Computed values

crystal  symmetry  theory  result
rubidium tetrachlorocuprate  Cmce  r2SCAN+rVV10  electron mass (along c) 1.6 m_e; electron mass (along b) 2.2 m_e; electron mass (along a) 7.2 m_e
CaGe2F6  C2/c  r2SCAN  electron mass (at 11° from a) 1.1 m_e; electron mass (at 11° from the normal to the ab plane) 2.5 m_e; electron mass (along b) 3.9 m_e
auerbakhite (As2MnS5Tl2)  -  r2SCAN  electron mass (along a) 0.68 m_e; electron mass (along b) 0.95 m_e; electron mass (along c) 3.1 m_e
TlMnVS3  Cmcm  r2SCAN  electron mass (along c) 0.64 m_e; electron mass (along a) 1.5 m_e; electron mass (along b) 19 m_e
LuRbSe2  P63/mmc  r2SCAN+rVV10  electron mass (in the ab plane) 0.46 m_e; electron mass (along c) 0.63 m_e
AlO5SrV  C2/c  r2SCAN  electron mass (at 11° from [101]) 2.6 m_e; electron mass (along b) 3.1 m_e; electron mass (at 12° from [10−1]) 3.9 m_e
LiNaSe  Pnma  r2SCAN  electron mass (along c) 0.26 m_e; electron mass (along a) 0.27 m_e; electron mass (along b) 0.28 m_e
K2O3Re  P63/mcm  r2SCAN  electron mass (in the ab plane) 41 m_e; electron mass (along c) 12 m_e
HgAuBr4  C2/c  r2SCAN+rVV10  electron mass (along b) 1.8 m_e; electron mass (along a) 3.0 m_e
BeCrCs2S4  Fddd  r2SCAN+rVV10  electron mass (along a) 4.5 m_e; electron mass (along b) 11 m_e
CdC2H3PO3·H2O  Pmn21  r2SCAN+rVV10  electron mass (along a) 0.86 m_e; electron mass (along c) 1.1 m_e; electron mass (along b) 36 m_e
Sr8AgBi5  I-4  r2SCAN+rVV10  electron mass (in the ab plane) 2.0 m_e; electron mass (along c) 3.0 m_e